First-principles data

gaseous MoH(CO)2, name: dicarbonylhydridomolybdenum by binary-encounter-Bethe (BEB) theory on G0W0 levels//ωB97X-D3(BJ) (remark: not checked against measurements) -> total electron-impact ionization cross section at 8 eV 0.0337 Å², total electron-impact ionization cross section at 10 eV 0.805 Å², total electron-impact ionization cross section at 12 eV 1.79 Å², total electron-impact ionization cross section at 15 eV 3.26 Å², total electron-impact ionization cross section at 20 eV 6.13 Å², total electron-impact ionization cross section at 30 eV 9.92 Å²
gaseous Ru(OAc), name: (acetato)ruthenium by binary-encounter-Bethe (BEB) theory on G0W0 levels//ωB97X-D3(BJ) (remark: not checked against measurements) -> total electron-impact ionization cross section at 8 eV 0.0304 Å², total electron-impact ionization cross section at 10 eV 0.568 Å², total electron-impact ionization cross section at 12 eV 1.63 Å², total electron-impact ionization cross section at 15 eV 3.47 Å², total electron-impact ionization cross section at 20 eV 6.74 Å², total electron-impact ionization cross section at 30 eV 11.1 Å²
gaseous PtMe2(PMe3), name: dimethyl(trimethylphosphine)platinum by binary-encounter-Bethe (BEB) theory on Hartree-Fock orbitals with an ωB97M-V threshold (remark: not checked against measurements) -> total electron-impact ionization cross section at 8 eV 0.0766 Å², total electron-impact ionization cross section at 10 eV 0.648 Å², total electron-impact ionization cross section at 12 eV 1.80 Å², total electron-impact ionization cross section at 15 eV 4.25 Å², total electron-impact ionization cross section at 20 eV 9.82 Å², total electron-impact ionization cross section at 30 eV 17.7 Å²
gaseous InMe2(NEt2), name: (diethylamido)dimethylindium by binary-encounter-Bethe (BEB) theory on G0W0 levels//ωB97X-D3(BJ) (remark: not checked against measurements) -> total electron-impact ionization cross section at 8 eV 0.0729 Å², total electron-impact ionization cross section at 10 eV 0.584 Å², total electron-impact ionization cross section at 12 eV 1.51 Å², total electron-impact ionization cross section at 15 eV 4.20 Å², total electron-impact ionization cross section at 20 eV 9.97 Å², total electron-impact ionization cross section at 30 eV 18.2 Å²
gaseous Hf(OEt)2, name: diethoxohafnium by binary-encounter-Bethe (BEB) theory on G0W0 levels//ωB97X-D3(BJ) (remark: not checked against measurements) -> total electron-impact ionization cross section at 8 eV 0.948 Å², total electron-impact ionization cross section at 10 eV 1.98 Å², total electron-impact ionization cross section at 12 eV 3.12 Å², total electron-impact ionization cross section at 15 eV 5.31 Å², total electron-impact ionization cross section at 20 eV 9.64 Å², total electron-impact ionization cross section at 30 eV 15.6 Å²
gaseous Cr(CO)5(NH3), name: amminepentacarbonylchromium by binary-encounter-Bethe (BEB) theory on G0W0 levels//ωB97X-D3(BJ) (remark: not checked against measurements) -> total electron-impact ionization cross section at 8 eV 0.200 Å², total electron-impact ionization cross section at 10 eV 0.930 Å², total electron-impact ionization cross section at 12 eV 1.60 Å², total electron-impact ionization cross section at 15 eV 2.78 Å², total electron-impact ionization cross section at 20 eV 6.89 Å², total electron-impact ionization cross section at 30 eV 14.0 Å²
gaseous GaMe2(iPr-amd), name: (N,N'-diisopropylacetamidinato)dimethylgallium by binary-encounter-Bethe (BEB) theory on Hartree-Fock orbitals with an ωB97M-V threshold (remark: not checked against measurements) -> total electron-impact ionization cross section at 8 eV 0.0903 Å², total electron-impact ionization cross section at 10 eV 0.534 Å², total electron-impact ionization cross section at 12 eV 1.33 Å², total electron-impact ionization cross section at 15 eV 3.70 Å², total electron-impact ionization cross section at 20 eV 10.7 Å², total electron-impact ionization cross section at 30 eV 21.3 Å²
gaseous Ti(NMe2)4, name: tetrakis(dimethylamido)titanium (TDMAT) by binary-encounter-Bethe (BEB) theory on G0W0 levels//ωB97X-D3(BJ) (remark: not checked against measurements) -> total electron-impact ionization cross section at 8 eV 0.0926 Å², total electron-impact ionization cross section at 10 eV 1.46 Å², total electron-impact ionization cross section at 12 eV 3.22 Å², total electron-impact ionization cross section at 15 eV 7.05 Å², total electron-impact ionization cross section at 20 eV 15.9 Å², total electron-impact ionization cross section at 30 eV 28.4 Å²
gaseous Ni(dmap), name: (1-dimethylamino-2-propoxo)nickel by binary-encounter-Bethe (BEB) theory on G0W0 levels//ωB97X-D3(BJ) (remark: not checked against measurements) -> total electron-impact ionization cross section at 8 eV 0.197 Å², total electron-impact ionization cross section at 10 eV 0.933 Å², total electron-impact ionization cross section at 12 eV 1.86 Å², total electron-impact ionization cross section at 15 eV 4.01 Å², total electron-impact ionization cross section at 20 eV 8.64 Å², total electron-impact ionization cross section at 30 eV 15.6 Å²
gaseous GaMe(OH), name: hydroxo(methyl)gallium by binary-encounter-Bethe (BEB) theory on G0W0 levels//ωB97X-D3(BJ) (remark: not checked against measurements) -> total electron-impact ionization cross section at 8 eV 0.0228 Å², total electron-impact ionization cross section at 10 eV 0.263 Å², total electron-impact ionization cross section at 12 eV 0.585 Å², total electron-impact ionization cross section at 15 eV 1.48 Å², total electron-impact ionization cross section at 20 eV 3.34 Å², total electron-impact ionization cross section at 30 eV 5.88 Å²
gaseous Mo(CO)4(CNMe), name: tetracarbonyl(methyl isocyanide)molybdenum by binary-encounter-Bethe (BEB) theory on G0W0 levels//ωB97X-D3(BJ) (remark: not checked against measurements) -> total electron-impact ionization cross section at 8 eV 0.330 Å², total electron-impact ionization cross section at 10 eV 1.58 Å², total electron-impact ionization cross section at 12 eV 2.70 Å², total electron-impact ionization cross section at 15 eV 4.60 Å², total electron-impact ionization cross section at 20 eV 9.68 Å², total electron-impact ionization cross section at 30 eV 17.4 Å²
gaseous Nb(SH)4, name: tetrakis(sulfanyl)niobium by binary-encounter-Bethe (BEB) theory on G0W0 levels//ωB97X-D3(BJ) (remark: not checked against measurements) -> total electron-impact ionization cross section at 8 eV 0.00490 Å², total electron-impact ionization cross section at 10 eV 0.295 Å², total electron-impact ionization cross section at 12 eV 1.94 Å², total electron-impact ionization cross section at 15 eV 5.66 Å², total electron-impact ionization cross section at 20 eV 11.3 Å², total electron-impact ionization cross section at 30 eV 18.1 Å²
gaseous Cu(nacnac)(NH3), name: ammine(N,N'-dimethyl-2,4-pentanediiminato)copper by binary-encounter-Bethe (BEB) theory on G0W0 levels//ωB97X-D3(BJ) (remark: not checked against measurements) -> total electron-impact ionization cross section at 8 eV 0.850 Å², total electron-impact ionization cross section at 10 eV 2.09 Å², total electron-impact ionization cross section at 12 eV 3.66 Å², total electron-impact ionization cross section at 15 eV 6.98 Å², total electron-impact ionization cross section at 20 eV 13.7 Å², total electron-impact ionization cross section at 30 eV 23.5 Å²
gaseous RuCpH, name: (cyclopentadienyl)hydridoruthenium by binary-encounter-Bethe (BEB) theory on G0W0 levels//ωB97X-D3(BJ) (remark: not checked against measurements) -> total electron-impact ionization cross section at 8 eV 0.147 Å², total electron-impact ionization cross section at 10 eV 1.26 Å², total electron-impact ionization cross section at 12 eV 2.83 Å², total electron-impact ionization cross section at 15 eV 5.32 Å², total electron-impact ionization cross section at 20 eV 9.45 Å², total electron-impact ionization cross section at 30 eV 15.0 Å²
gaseous Li(MeCp), name: (methylcyclopentadienyl)lithium by binary-encounter-Bethe (BEB) theory on G0W0 levels//ωB97X-D3(BJ) (remark: not checked against measurements) -> total electron-impact ionization cross section at 8 eV 0.0763 Å², total electron-impact ionization cross section at 10 eV 1.10 Å², total electron-impact ionization cross section at 12 eV 2.04 Å², total electron-impact ionization cross section at 15 eV 4.29 Å², total electron-impact ionization cross section at 20 eV 8.17 Å², total electron-impact ionization cross section at 30 eV 13.4 Å²
gaseous dmamp, name: 1-dimethylamino-2-methyl-2-propoxyl radical by binary-encounter-Bethe (BEB) theory on Hartree-Fock orbitals with an ωB97M-V threshold (remark: not checked against measurements) -> total electron-impact ionization cross section at 8 eV 0.00940 Å², total electron-impact ionization cross section at 10 eV 0.300 Å², total electron-impact ionization cross section at 12 eV 0.732 Å², total electron-impact ionization cross section at 15 eV 1.80 Å²
gaseous Mo(PhEt)(CO), name: carbonyl(ethylbenzene)molybdenum by binary-encounter-Bethe (BEB) theory on G0W0 levels//ωB97X-D3(BJ) (remark: not checked against measurements) -> total electron-impact ionization cross section at 8 eV 1.16 Å², total electron-impact ionization cross section at 10 eV 2.79 Å², total electron-impact ionization cross section at 12 eV 4.63 Å², total electron-impact ionization cross section at 15 eV 8.18 Å², total electron-impact ionization cross section at 20 eV 14.8 Å², total electron-impact ionization cross section at 30 eV 23.8 Å²
gaseous Rh(Me-amd)(CO)2, name: dicarbonyl(N,N'-dimethylacetamidinato)rhodium by binary-encounter-Bethe (BEB) theory on G0W0 levels//ωB97X-D3(BJ) (remark: not checked against measurements) -> total electron-impact ionization cross section at 8 eV 0.0535 Å², total electron-impact ionization cross section at 10 eV 0.906 Å², total electron-impact ionization cross section at 12 eV 2.31 Å², total electron-impact ionization cross section at 15 eV 4.77 Å², total electron-impact ionization cross section at 20 eV 10.5 Å², total electron-impact ionization cross section at 30 eV 19.1 Å²
gaseous Mo(CO)3(NH3), name: amminetricarbonylmolybdenum by binary-encounter-Bethe (BEB) theory on G0W0 levels//ωB97X-D3(BJ) (remark: not checked against measurements) -> total electron-impact ionization cross section at 8 eV 0.371 Å², total electron-impact ionization cross section at 10 eV 1.62 Å², total electron-impact ionization cross section at 12 eV 2.72 Å², total electron-impact ionization cross section at 15 eV 4.51 Å², total electron-impact ionization cross section at 20 eV 8.45 Å², total electron-impact ionization cross section at 30 eV 14.1 Å²